Crystal; Symmetry; System; Functional; Remark; Result
La₃Pt₄Ga₄; C2/m; point defect Au_Pt (6-fold site), sublattice concentration 1/12; TM; doubtful: it includes the strain energy of another functional's geometry; substitution energy 0.87 eV
SrCoSi; P4/nmm; (100) surface, 3.9 Å slab; HSEsol; -; calculated band gap 0.00 eV